PET-OMat-S (machine-learned potential) gives a (001) slab of α-CsReO4 (I4_1/amd) (11.0-Å-thick slab) a surface energy σ of 0.10 J m-2.
HSE06 hybrid DFT gives Mn substituting for Ti in TiNbGe (P4/nmm) (1 in 8) a substitution energy E_sub of 2.01 eV.
DFT (PBEsol) gives tetragonal LaCuCoP2 (I-4m2) (remark: without LO-TO splitting) a highest optical phonon frequency at Γ of 337 cm⁻¹.
DFT (PBEsol) gives tetragonal Ba3Ta2O7 (I4/mmm) a D(E) averaged from about 0.4 eV below to about 0.4 eV above E_F of 0.235 states/eV per atom, a Hill-averaged shear modulus G_H of 72.30 GPa, a modulus of elasticity (Hill average) of 187.2 GPa, an elastic stiffness c11 of 321.9 GPa, an elastic stiffness c12 of 79.97 GPa and an elastic stiffness c13 of 79.27 GPa.
HSEsol predicts that a (001) slab of tetragonal Zr8Au (I4/mmm) (6.3-Å-thick slab) has a theoretical E_g of 0.00 eV.
r2SCAN meta-GGA predicts that FrNa2Cu3P2 (R-3m) has a formation energy per atom of -0.38 eV/atom.
r2SCAN meta-GGA gives monoclinic Sr4Li4Cu3AgO8 (Pm) an average volume per atom of 14.3 Å³ per atom.
mBEEF predicts that rhombohedral Y8SbTe4Se3 (R-3m) has a D(E) averaged from about 0.4 eV below to about 0.4 eV above E_F of 0.433 states/eV per atom.